cleavage of the Si-Si linkage in the Si cluster model SiH₃-SiH₃ by aqueous F⁻, etchant at 1 mol/L, no additional explicit waters, associative path by LC-ωPBE-D3(BJ)/SMD//B3LYP-D4 (remark: this method missed its lab check; the change with temperature is unreliable; rough, as its top isn't a saddle; with so few waters the barrier may be far off) => log10 of the Eyring rate constant per bond (s⁻¹) at 80 °C and 1 M etchant 5.5
crystalline CaF₂ [Fm-3m], etch reaction CaF2(s) + H(Me2amd)(g) → CaF(Me2amd)(g) + HF(g) (Me2amd = N,N'-dimethylacetamidinate) by RPBE//r2SCAN+rVV10 (remark: only r2SCAN+rVV10 has a lab check's verdict) => overall reaction energy, normalized per atom removed 3.57 eV
adsorbate-free Mo (110) facet, C atom (bonded to H and 2 C, and to 2 Mo of the surface; one of 2 alike) of intact adsorbed CpH, 0.89 nm⁻² coverage by r2SCAN ΔSCF on r2SCAN+rVV10 geometries (remark: its lab check passed, but had no case like this) => C 1s binding energy (referenced to the Fermi level, calibrated to one measured line) 284.32 eV
PH3 adsorbed on hydroxylated MgO(111), with 13.1 bridging OH per nm², coverage 1.09 per nm², intact by ωB97M-V//r2SCAN+rVV10 (remark: not checked against measurements) => E_ad (negative values indicate attraction to the surface) -0.20 eV
Ga/Y co-doped zinc-blende AlN (8.33% Ga and 8.33% Y, as fractions of cation sites), unstressed, disorder represented by a single Al₄₀Ga₄Y₄N₄₈ quasirandom cell by DFT (r2SCAN) (remark: not checked against measurements) => a-axis lattice constant 4.454 Å
gas-phase ion-pair formation e⁻ + IrCp(NCMe) → Ir(NCMe)⁺ + Cp⁻ + e⁻, NCMe: acetonitrile by ωB97M-V//ωB97X-D3(BJ) (remark: not checked against measurements; far from the other functionals) => thermodynamic threshold (T = 0 K) 9.59 eV
amorphous SiO2 on amorphous InGaZnO4, added Cl atom (bonded to 3 In at 2.57 to 2.67 Å; 1.5 Å into the amorphous InGaZnO4 from the interface) at an O vacancy with added Cl (charge +1; 1.5 Å into the amorphous InGaZnO4 from the interface) in a stack by hybrid DFT (HSE06) (remark: one small model of the interface) => IAO atomic charge of chlorine in the electronic ground state -0.21 e
the reaction Cu(hfac)(vtms)* → Cu(CF3C(O)CC(CF3)O)(vtms)* + H* on Al-terminated θ-CuAl2(001) precovered with 1.6 CH3CH(CH2)CH3 per nm², 1.83 nm² cell, hfac: hexafluoroacetylacetonate, vtms: vinyltrimethylsilane, SiC5H12 by optB88-vdW//rev-vdW-DF2 (remark: the same calculation in rev-vdW-DF2 missed its lab check on clean surfaces' barriers; the layer has a lower arrangement that the search missed) => intrinsic activation energy of the surface step, from the adsorbed reactant 2.47 eV, apparent activation energy relative to the gas-phase reactant -1.62 eV
Rh(111) (clean surface), ordered monolayer of the alcohol C8H18O (R-OH → RO* + ½ H2, R = octyl), surface density 4.02 molecules per nm², 1 in each cell by BEEF-vdW on rev-vdW-DF2 geometries (remark: not checked against measurements) => average reaction energy per adsorbate (uncoated surface and gas as reference, negative = favourable) -0.56 eV, WF of the uncoated surface 5.35 eV
La₂Hf₂O₇ glass, reaction La-O + HF → La-F + H-O of one molecule with one La-O bond, one La–O bond (2.43 Å, chosen for a low saddle-point energy), La under attack 5-fold coordinated by O, leaving O shared by 1 Hf and 2 La at 118° and 129° to the bond by PBE0-D3(BJ) on r2SCAN+rVV10 geometries (remark: a learned potential made the glass) => calculated electronic gap of the cell at k = 0 before the gas molecule enters 6.05 eV
BPSG with an atomic ratio B:P:Si = 3:2:14 (modeled as Si₂₈B₆P₄O₇₅), reaction P-O + HBr → P-Br + H-O of one molecule with one P-O bond, in the product formed at one bond taken as typical, 1.56 Å long, attacked P 4-fold coordinated by O, leaving O attached to 1 P and 1 Si at 143° from the bond by r2SCAN+rVV10 (remark: the glass is a bond-switching model; other bonds change too) => r(P_attacked–O_leaving) 2.92 Å, r(P_attacked–Br_molecule) 2.18 Å, distance between the Br of the molecule and the transferred H 2.24 Å, distance of the transferred hydrogen atom from the leaving oxygen atom 0.97 Å
As substituting for Si at the coincidence interface of C54 TiSi2(001) with N-terminated TiN(111), one solute atom per 1.38 nm², matched at 7:19 surface cells, rotated by 4.2°, TiN strained by -3.1% and -3.6%, with a the shortest axis and c the longest by DFT (r2SCAN) (remark: this method missed its lab check; an idealized interface, with no sites tried inside the TiN; the host has moments that may be an artifact; the conductor would break within itself first; the fracture surfaces are metastable) => change in Griffith work of interfacial separation per solute atom (Rice-Wang, negative if embrittling), solute on the TiSi₂ fracture surface -1.24 eV, areal change in work of separation caused by the solute (negative if embrittling), solute on the TiSi₂ fracture surface -0.14 J m-2
bilayer of GaSe-type GaInSe2 (Se-In-Ga-Se from the bottom) on GaSe-type GaInSe2 (Se-Ga-In-Se from the bottom) sliding from AbbA BccB to AbbA CaaC stacking, sites labeled bottom to top, uppercase for anions and lowercase for cations by r2SCAN+rVV10 (remark: not checked against measurements) => area-normalised energy barrier to interlayer sliding 1.132 meV/Å^2, C11 component of the monolayer's 2D stiffness tensor 68.9 N/m, C12 component of the monolayer's 2D stiffness tensor 18.4 N/m
bixbyite In2O3 [Ia-3], Mg on In's site next to interstitial F, charge -1, spin 1/2, on the In site with 6 O at a mean 2.18 Å, about C1 symmetry, nucleus: In with 6 O at 2.12 to 2.25 Å, 3.52 Å from the atom with the most spin by r2SCAN on HSE06 geometries (remark: a lower, rearranged state exists) => C_Q(¹¹⁵In) 119 MHz, N↑ − N↓ in the atom's Voronoi cell -0.001 electrons
low quartz (SiO₂), phosphorus–sulfur defect pair (P_Si–S_O), lowest formation energy configuration for each q by hybrid DFT (HSE06) (remark: the pair may not be bound; the supercell may bias an open shell's anisotropy; not checked against measurements) => ΔE_f (q = +2, E_F = E_VBM) at a hydrostatic volume change ΔV/V_0 = -1.5% -6 meV, change in defect formation energy at -2% biaxial strain in the (001) plane for charge state +2, with the Fermi level at the VBM -29 meV, formation enthalpy change of the defect in charge state +2 with uniaxial loading along [100] to -1% strain, preferred orientation, Fermi energy at the valence-band edge -36 meV, formation enthalpy change of the defect in charge state +2 with uniaxial loading along [100] to +1% strain, preferred orientation, Fermi energy at the valence-band edge 9 meV
amorphous indium gallium oxide with an atomic In:Ga ratio of 1:5, O atom (bonded to 3 Ga; 3.60 Å from the defect) at an O vacancy (charge +2; the missing O was bonded to 1 In and 2 Ga; nearest metals In at 2.3 Å, Ga at 2.5 Å, Ga at 2.9 Å, Ga at 3.1 Å and Ga at 3.3 Å) by DFT (r2SCAN) (remark: such values missed their lab check; a learned potential made the glass; includes a lasting rearrangement of the glass) => C_Q(¹⁷O) 6.05 MHz, asymmetry η_Q of the quadrupole coupling tensor 0.43
H interstitial near the HfO₂/GaN(0001) interface, in GaN, 2.5 Å from the Ga-face GaN(0001)/HfO₂ interface (no. 1), bonded to 1 N for q = +1 and 3 Ga for q = -1 by hybrid DFT (HSE06) (remark: one site in one model; this method missed its lab check) => Fermi level position above the GaN VBM where the stable charge state changes between +1 and -1 2.85 eV, E_c − E(+1/-1), GaN 0.36 eV, (+1/-1) charge transition level above the VBM of amorphous HfO₂ 3.92 eV, energy from the +1/-1 transition level up to the amorphous HfO₂ CBM 1.63 eV
adsorbate-free Pt (111) facet, O atom (in C3NiO3; bonded to C; O-C 1.13 Å) of the adsorbed product of the step Ni(CO)4 → Ni(CO)3* + CO*, 0.94 nm⁻² coverage by RPBE ΔSCF on r2SCAN+rVV10 geometries (remark: its lab check passed, but had no case like this; the program warned about the relaxation's electronic state; the product may have lower forms; a charge-transfer final state, so the main line may lie higher) => O 1s binding energy (referenced to the Fermi level, calibrated to one measured line) 532.63 eV
bare TiN(111), ending in Ti, etch step HBr(g) → Br (on 3 Ti) + H (on 3 Ti) (HBr breaking its H-Br bond), 0.93 nm² cell by RPBE//r2SCAN+rVV10 (remark: not checked against measurements; its electronic state is in doubt; r2SCAN+rVV10's magnetism here may be an artefact) => ΔE from the separated reactants to the product -3.20 eV
Ta on the Si site at the (131) twin boundary in C54 TiSi₂, boundary solute density of one atom per 0.73 nm², a, b and c assigned from shortest to longest axis by DFT (r2SCAN) (remark: not checked against measurements) => Rice-Wang embrittlement energy per solute atom, signed negative for embrittlers and positive for cohesion enhancers, solute at its lowest-energy site on either fracture surface -0.03 eV, Δ(2γ_int), solute at its most stable site on either fracture surface -0.01 J m-2, solute segregation energy to the free surface of TiSi₂, substitutional bulk reference, most favourable site on either fracture surface (negative favours segregation) -1.07 eV
bare wurtzite ZnO(101̄0), ordered monolayer of the carboxylic acid C19H38O2 (R-COOH → RCOO* + H*, R = octadecyl, H* on a surface anion) by rev-vdW-DF2 (remark: this kind of calculation missed its lab check) => packing density with the lowest energy per molecule among 2.98, 3.98 and 4.47 2.98 molecules/nm²
HfZrO4 [Pc], Ta on Hf's site next to a vacancy of O, polar orthorhombic phase, Hf and Zr in alternate (001) planes, charge 0, spin 1/2, on the O site with 2 Hf and 2 Zr at a mean 2.19 Å, about C1 symmetry, nucleus: O with 2 Hf at 2.03 to 2.13 Å and 1 Zr at 2.16 Å, 3.5 Å from the atom with the most spin by r2SCAN on HSE06 geometries => oxygen-17 quadrupole coupling constant (QCC) 1.24 MHz, N↑ − N↓ in the atom's Voronoi cell 0.017 electrons
atomic N adsorbed on AlN(10-10), with one NH2 on each top Al and one H on each top N, adsorbate density 1.08 nm^-2 by RPBE-D3//r2SCAN+rVV10 (remark: not checked against measurements; at best metastable, as a reacted form is lower in r2SCAN+rVV10) => E_ad (negative values indicate attraction to the surface) -0.21 eV, E_ad referenced to 0.5 N₂ 4.85 eV
perovskite-type SrZrO₃ in which aluminum replaces 1 of the zirconium atoms and fluorine replaces 1 of the oxygen atoms in 8 formula units, minimum-energy configuration among those sampled, fully optimized, P1 symmetry, a ≤ b ≤ c in pseudocubic notation, monodomain, clamped-cell response at 0 K by DFT (LDA) (remark: the same calculation in r2SCAN+rVV10 missed its lab check; the cell is polar, so this may be a frozen ferroelectric's response) => lowest principal static k-value 25.9, middle principal value of the diagonalised static permittivity tensor 28.6, largest eigenvalue of the static dielectric tensor 41.1